Computed values

AMSET (r2SCAN's bands fitted to HSE06's, with spin-orbit coupling) run on defect chalcopyrite zinc gallium selenide, temperature: 300, bands: hse06, carriers: holes, doping: 19 finished: polar optical phonon scattering rate of holes in the pure crystal at 300 K = 59.0 per ps, p-type Seebeck coefficient S (10¹⁹ cm⁻³, 300 K, AMSET) = 325 uV/K
AMSET (r2SCAN's bands fitted to HSE06's, with spin-orbit coupling) run on Ca2PoI2 in No. 166, temperature: 300, bands: hse06, carriers: holes, doping: 19 finished: polar optical phonon scattering rate of holes in the pure crystal at 300 K = 100.5 per ps, p-type Seebeck coefficient S (10¹⁹ cm⁻³, 300 K, AMSET) = 273 uV/K
AMSET without the carriers' screening of phonons (r2SCAN's bands fitted to HSE06's, with spin-orbit coupling) run on germanium diphosphide (GeP2) in No. 55, temperature: 300, bands: hse06, carriers: holes, doping: 19 finished: polar optical phonon scattering rate of holes in the pure crystal at 300 K = 6.9 per ps, p-type Seebeck coefficient S (10¹⁹ cm⁻³, 300 K, AMSET) = 320 uV/K
AMSET (r2SCAN's bands fitted to HSE06's, with spin-orbit coupling) run on TaHS2 in No. 194, temperature: 300, bands: hse06, carriers: holes, doping: 19 finished: polar optical phonon scattering rate of holes in the pure crystal at 300 K = 8.4 per ps, p-type Seebeck coefficient S (10¹⁹ cm⁻³, 300 K, AMSET) = 411 uV/K
AMSET (r2SCAN's bands fitted to HSE06's, with spin-orbit coupling) run on molybdenum sulfide selenide (MoSeS) in No. 186, temperature: 300, bands: hse06, carriers: holes, doping: 19 finished: polar optical phonon scattering rate of holes in the pure crystal at 300 K = 1.7 per ps, p-type Seebeck coefficient S (10¹⁹ cm⁻³, 300 K, AMSET) = 289 uV/K